Simulation summary

* Cu2NF [P-4m2, no. 115], at a pressure of 5 GPa: DFT-r2SCAN density of states N(E) averaged over approximately E_F ± 0.2 eV 0.305 states/eV per atom, average Fermi velocity 3.680 10⁵ m/s